Formula & Theory & Remark & Result \\
\hline
amorphous Ge–Te–Se (8 at.% Ge, 78 at.% Te and 14 at.% Se) & r²SCAN+rVV10 & a learned potential made the glass; this method failed its lab check; its conductivities tend to be low & Allen-Feldman thermal conductivity at 100 K 0.132 W/(m·K); Allen-Feldman thermal conductivity at 150 K 0.136 W/(m·K); Allen-Feldman thermal conductivity at 200 K 0.138 W/(m·K); Allen-Feldman thermal conductivity at 250 K 0.139 W/(m·K); Allen-Feldman thermal conductivity at 400 K 0.140 W/(m·K); Allen-Feldman thermal conductivity at 500 K 0.140 W/(m·K) \\
amorphous C51H49 at 1.513 g/cm³ & r²SCAN+rVV10 & a learned potential made the glass; this method failed its lab check; its conductivities tend to be low & Allen-Feldman thermal conductivity at 600 K 0.904 W/(m·K) \\
amorphous SiCN (atomic ratio Si:C:N = 45:16:39, ρ = 2.666 g/cm³) & r²SCAN+rVV10 & a learned potential made the glass; this method failed its lab check; its conductivities tend to be low & Allen-Feldman thermal conductivity at 100 K 0.485 W/(m·K); Allen-Feldman thermal conductivity at 150 K 0.777 W/(m·K); Allen-Feldman thermal conductivity at 200 K 0.998 W/(m·K); Allen-Feldman thermal conductivity at 250 K 1.16 W/(m·K); Allen-Feldman thermal conductivity at 400 K 1.43 W/(m·K); Allen-Feldman thermal conductivity at 500 K 1.52 W/(m·K) \\
amorphous Ge–As–Te (27 at.% Ge, 19 at.% As and 54 at.% Te) & r²SCAN+rVV10 & a learned potential made the glass; this method failed its lab check; its conductivities tend to be low & Allen-Feldman thermal conductivity at 100 K 0.125 W/(m·K); Allen-Feldman thermal conductivity at 150 K 0.131 W/(m·K); Allen-Feldman thermal conductivity at 200 K 0.133 W/(m·K); Allen-Feldman thermal conductivity at 250 K 0.134 W/(m·K); Allen-Feldman thermal conductivity at 400 K 0.135 W/(m·K); Allen-Feldman thermal conductivity at 500 K 0.135 W/(m·K) \\
amorphous Ge–Sb–Te (26 at.% Ge, 43 at.% Sb and 31 at.% Te) & r²SCAN+rVV10 & a learned potential made the glass; this method failed its lab check; its conductivities tend to be low & Allen-Feldman thermal conductivity at 100 K 0.155 W/(m·K); Allen-Feldman thermal conductivity at 150 K 0.161 W/(m·K); Allen-Feldman thermal conductivity at 200 K 0.164 W/(m·K); Allen-Feldman thermal conductivity at 250 K 0.165 W/(m·K); Allen-Feldman thermal conductivity at 400 K 0.166 W/(m·K); Allen-Feldman thermal conductivity at 500 K 0.166 W/(m·K) \\
amorphous In49Sn37Si14 oxide & r²SCAN+rVV10 & a learned potential made the glass; this method failed its lab check; its conductivities tend to be low & Allen-Feldman thermal conductivity at 600 K 0.804 W/(m·K) \\
amorphous In–Te–Se (17 at.% In, 75 at.% Te and 8 at.% Se) & r²SCAN+rVV10 & a learned potential made the glass; this method failed its lab check; its conductivities tend to be low & Allen-Feldman thermal conductivity at 600 K 0.137 W/(m·K) \\
amorphous ScO (atomic ratio Sc:O = 40:60) & r²SCAN+rVV10 & a learned potential made the glass; this method failed its lab check; its conductivities tend to be low & Allen-Feldman thermal conductivity at 600 K 1.53 W/(m·K) \\